Calculations on interstitial helium diffusion in cubic Co (space group Fm-3m, no. 225) (FM, at the highest saddle point for 3D diffusion, He coordinated by 6 Co) with RPBE yield a Bader charge of He of -0.14 e, a Bader volume of He of 3.5 Å³, a magnetic moment of He of 0.03 μB and a change in total magnetic moment from the perfect crystal of -0.5 μB.
Calculations on one He atom in non-crystalline Sc$_2$O$_3$ (most stable site in a single supercell, center 2.06 Å from the nearest unperturbed host atom, shortest guest–host distance d(He–Sc) = 2.29 Å, static) with r2SCAN+rVV10 (remark: a learned potential made the glass) yield a Bader charge of He of -0.04 e, a largest displacement of an atom of the glass of 0.28 Å and a strain energy of the glass of 0.08 eV.
Calculations on one helium atom introduced into the amorphous TaN structure (in one cell, at the most stable site, with nearby atoms N 2.16, N 2.30, N 2.33, N 2.41, Ta 2.49, Ta 2.65, Ta 2.97, Ta 3.01, Ta 3.06, Ta 3.09 Å away) with r2SCAN (remark: a learned potential made the glass) yield a Bader charge of He of -0.05 e, a rough partial volume of He of 2.0 Å³ and a largest displacement of a host atom (one of N) of 0.14 Å.
With r2SCAN+rVV10, we obtain for one He atom in non-crystalline TiSi$_2$O$_6$ (at one cell's bottleneck, in a ring of 3 Ti, 4 Si and 7 O atoms, centred 2.07 Å from the nearest atom of the undisturbed glass, closest contact He to O 2.25 Å, at the transition state) (remark: a learned potential made the glass) a Bader charge of He of -0.02 e, a largest displacement of an atom of the glass of 0.28 Å and a strain energy of the glass of 0.07 eV.